Computed values

| crystal | system | functional | minimum Mg–Mg distance within the cluster [Å] | shortest distance to a surface Se atom [Å] | Σq_Bader over the cluster atoms [e] | sum of the Hirshfeld spin moments of the cluster atoms [μB] | E<sub>adh</sub> (vs. isolated cluster at its as-adsorbed geometry, positive if bound) [eV] |
|---|---|---|---|---|---|---|---|
| Mg_2 cluster on monolayer MoSe<sub>2</sub> | most stable horizontal arrangement | r2SCAN+rVV10 | 3.09 | 2.82 | 1.40 | 0.0 | 1.17 |